Calculated properties

optB88-vdW predicts that monoclinic HfPtTe4 [P2/m, no. 10] has a computed bandgap of 0.0 eV.